Compound & Symmetry & Case & Theory & Remark & Result \\
\hline
Mg5S2Se2Te & R3m & - & PBEsol & - & hole mass (harmonic mean over directions) 0.463 m_e \\
monoclinic CdMnSe$_{2}$ & Cm, no. 8 & +0.8% biaxial strain in the (010) plane & PBEsol & - & hole mass (harmonic mean over directions) 0.966 m_e; largest spin moment on one atom 4.149 μB; energy relative to the unstrained cell 0.628 meV/atom; mean in-plane stress, positive in tension 0.520 GPa \\
Ga3AlN4 & Amm2 & +2% uniaxial strain along [010] & LDA & - & hole mass (harmonic mean over directions) 0.450 m_e \\
CsKMgSe2 & P-4m2 & - & PBEsol & doubtful & hole mass (harmonic mean over directions) 1.359 m_e \\
monoclinic Pb$_{2}$HfSnO$_{6}$ & C2/m, no. 12 & - & LDA & - & hole mass (harmonic mean over directions) 0.937 m_e; shear modulus (Hill average) 77.05 GPa; Young's modulus (Hill average) 202.2 GPa; Poisson's ratio (Hill average) 0.312; longitudinal speed of sound in a polycrystal 5.275 km/s \\
cubic AlGe$_{2}$TaO$_{6}$ & Fm-3m, no. 225 & - & PBE & - & hole mass (harmonic mean over directions) 0.416 m_e \\
orthorhombic ordered Ge$_{0.5}$Sn$_{0.5}$O$_{2}$ & Cmmm, no. 65 & - & PW91 & - & hole mass (harmonic mean over directions) 1.405 m_e \\
rhombohedral In$_{3}$Ga$_{3}$WO$_{12}$ & R3, no. 146 & - & LDA & - & hole mass (harmonic mean over directions) 4.535 m_e \\
rhombohedral AgScF$_{4}$ & R-3m, no. 166 & on the lattice of NaScF4 & LDA & - & hole mass (harmonic mean over directions) 2.558 m_e \\
triclinic Ag$_{3}$VO$_{4}$ (silver orthovanadate) & P-1, no. 2 & +3% biaxial strain in the (001) plane, other dimensions held & PBEsol & doubtful: it relaxed to a cell whose proportions differ from the given one's by over 8% & hole mass (harmonic mean over directions) 1.184 m_e; energy relative to the unstrained cell 7.342 meV/atom; mean in-plane stress, positive in tension 2.785 GPa \\
tetragonal B$_{4}$Sb$_{2}$AsP & P-42m, no. 111 & - & PBE & - & hole mass (harmonic mean over directions) 0.265 m_e; shear modulus (Hill average) 104.1 GPa; Young's modulus (Hill average) 241.2 GPa; elastic constant C11 224.5 GPa; elastic constant C12 63.00 GPa \\
YScGaN3 & P3m1 & - & LDA & - & hole mass (harmonic mean over directions) 0.606 m_e \\
rhombohedral Y$_{5}$Ga$_{2}$N$_{7}$ & R3m, no. 160 & - & PBEsol & doubtful & hole mass (harmonic mean over directions) 5.958 m_e \\
Sr3Zr2TiO9 & Cmmm & +2.25% shear strain between [010] and [100] & r2SCAN+SOC & - & hole mass (harmonic mean over directions) 1.433 m_e \\
YSc4GaN6 & C2 & on the lattice of YSc4InN6 & r2SCAN & - & hole mass (harmonic mean over directions) 0.411 m_e \\
rhombohedral barium titanate & - & +2.4% biaxial strain in the (0001) plane, other dimensions held & PBE & - & hole mass (harmonic mean over directions) 1.514 m_e; energy relative to the unstrained cell 11.89 meV/atom; mean in-plane stress, positive in tension 5.894 GPa \\